First-principles data

## Cu₃S₂Se (P6̄m2), -2.4% uniaxial deformation along [0001]
GGA-PBEsol results
remark: doubtful
longitudinal stress in uniaxial tension (+) or compression (−): -3.981 GPa

## Sb2S3 (C2/m)
HSE results
calculated energy gap: 1.4 eV
lab value: Sb2S3 (Pnma): band gap = 1.7 eV (0 K)